With r2SCAN meta-GGA, we obtain for CaAg3Al2 (Cmmm) a 11 component of the elastic stiffness tensor in Voigt notation of 147 GPa, a 12 component of the elastic stiffness tensor in Voigt notation of 45.6 GPa, a 13 component of the elastic stiffness tensor in Voigt notation of 44.4 GPa, a 22 component of the elastic stiffness tensor in Voigt notation of 122 GPa, a 23 component of the elastic stiffness tensor in Voigt notation of 53.0 GPa and a 33 component of the elastic stiffness tensor in Voigt notation of 170 GPa.

With r2SCAN meta-GGA, we obtain for HoMn6Ge6 (P6/mmm) (remark: metallic, and in good metals electrons carry most of the heat) a K/μ of 1.37, a compressional wave velocity of 5.69 km s⁻¹, a transverse speed of sound of 3.46 km s⁻¹, an average elastic wave velocity vm of 3.82 km s⁻¹, a Debye temperature TD of 467 K and a κph,min of 1.2 W/(m·K).